Computed values

We ran r2SCAN+D3(BJ)-ATM on Cs₂Ag₂Cd₂Te₃Se (space group No. 5) (remark: without LO-TO splitting) and found that its highest phonon wavenumber at q = 0 (without LO–TO splitting) is 159 1/cm.